an extra Mo atom in silicon-rich hydrogenated amorphous silicon nitride (SiN:H) with 13% H (charge +2, mean over cells' lowest sites) was studied in r²SCAN (remark: this method missed its lab check; the glass is a bond-switching model), where its shortest Mo–X distance (X = any atom) equals 1.75 Å.
an additional molybdenum atom in the amorphous TiO₂ matrix (charge state q = +6, lowest-energy site per supercell, averaged over supercells) was studied in r²SCAN (remark: this method missed its lab check; a learned potential made the glass), where its shortest Mo–X distance (X = any atom) equals 1.71 Å.
an extra Mo atom in amorphous Si4O5N2 (charge +3, mean over cells' lowest sites) was studied in r²SCAN (remark: this method missed its lab check; a learned potential made the glass), where its shortest Mo–X distance (X = any atom) equals 1.97 Å.
an additional molybdenum atom in the amorphous GeO₂ matrix (charge state q = +3, lowest-energy site per supercell, averaged over supercells) was studied in r²SCAN (remark: this method missed its lab check; a learned potential made the glass), where its shortest Mo–X distance (X = any atom) equals 1.74 Å.
Within r²SCAN, an additional molybdenum atom in the amorphous HfAl₂O₅ matrix (charge state q = +5, lowest-energy site per supercell, averaged over supercells) (remark: this method missed its lab check; a learned potential made the glass) is found to have a shortest Mo–X distance (X = any atom) of 1.85 Å.
interstitial Mo in amorphous SiOCN containing 11% H (charge state q = +2, lowest-energy site per supercell, averaged over supercells) was studied in r²SCAN (remark: this method missed its lab check; the glass is a bond-switching model), where its shortest Mo–X distance (X = any atom) equals 2.02 Å.
Mo on Al's site at the 1/2⟨110⟩ edge dislocation in cubic Al (#225) (slip vector 1/2⟨110⟩ on (111), line sense along ⟨112⟩, one defect per 9.8 Å of dislocation length) was studied in GGA-PBEsol, where its shortest bond length of Mo at the dislocation core equals 2.69 Å, its Loewdin partial charge of the molybdenum atom at the dislocation core equals 0.11 e, its distance from the dislocation core center to the most stable site equals 4.7 Å and its excess Voronoi volume of the lowest-energy site, evaluated in the undecorated dislocation core equals -2.4 %.
Mo on W's site at the 1/2⟨111⟩ 71° mixed dislocation in W (Im-3m) (Burgers vector 1/2⟨111⟩, line along ⟨111⟩, glide plane (110), one defect per 8.2 Å of line) was studied in GGA-PBEsol, where its d_NN(Mo) in the bulk equals 2.73 Å and its Löwdin atomic charge on Mo (bulk) equals 0.15 e.
Within r²SCAN, an additional Mo atom in carbon-doped oxide (SiCOH) with one methyl per Si atom (charge state q = +1, lowest-energy site per supercell, averaged over supercells) (remark: this method missed its lab check; the glass is a bond-switching model) is found to have a shortest Mo–X distance (X = any atom) of 1.86 Å.
an extra Mo atom in amorphous GeSe2 (charge +3, mean over cells' lowest sites) was studied in r²SCAN (remark: this method missed its lab check; a learned potential made the glass; the guest binds to a flaw of the glass in some cells; charge or spin leaves the guest in some cells), where its shortest Mo–X distance (X = any atom) equals 2.38 Å.
Within r²SCAN, an additional molybdenum atom in the amorphous Zr₂Al₂O₇ matrix (charge state q = +6, lowest-energy site per supercell, averaged over supercells) (remark: this method missed its lab check; a learned potential made the glass) is found to have a shortest Mo–X distance (X = any atom) of 1.75 Å.
Within r²SCAN, an additional molybdenum atom in the amorphous Zn₂SiO₄ matrix (charge state q = +4, lowest-energy site per supercell, averaged over supercells) (remark: this method missed its lab check; a learned potential made the glass) is found to have a shortest Mo–X distance (X = any atom) of 1.90 Å.
Within r²SCAN, an isolated Mo atom dissolved in a-SiO₂ (OH:Si = 1:6) (charge state q = +1, lowest-energy site per supercell, averaged over supercells) (remark: this method missed its lab check; the glass is a bond-switching model) is found to have a shortest Mo–X distance (X = any atom) of 1.76 Å.
Within r²SCAN, one Mo interstitial in FSG (SiOF) with 7% F (charge state q = +3, lowest-energy site per supercell, averaged over supercells) (remark: this method missed its lab check; the glass is a bond-switching model) is found to have a shortest Mo–X distance (X = any atom) of 2.09 Å.
Within r²SCAN, an additional molybdenum atom in the amorphous Si₂N₂O matrix (charge state q = +2, lowest-energy site per supercell, averaged over supercells) (remark: this method missed its lab check; a learned potential made the glass; the guest binds to a flaw of the glass in some cells) is found to have a shortest Mo–X distance (X = any atom) of 2.12 Å.
Within r²SCAN, molybdenum interstitial in methylated silica glass (SiCOH) with two methyls per three silicon atoms (charge state q = +1, lowest-energy site per supercell, averaged over supercells) (remark: this method missed its lab check; the glass is a bond-switching model) is found to have a shortest Mo–X distance (X = any atom) of 1.82 Å.
Within r²SCAN, an extra Mo atom in amorphous SiBCN with 8% H (charge +4, mean over cells' lowest sites) (remark: this method missed its lab check; the glass is a bond-switching model; the guest binds to a flaw of the glass in some cells) is found to have a shortest Mo–X distance (X = any atom) of 2.01 Å.